{"formula": "MnFe₅Ni₂", "sg": "Pmmm", "xc": "r²SCAN", "total magnetic moment per atom [μB per atom]": 2.40}
{"formula": "FeZr₂Ga₂", "sg": "P4/mbm", "case": "on the lattice of FeTi2Ga2", "xc": "GGA-PBEsol", "total magnetic moment per atom [μB per atom]": 0.11}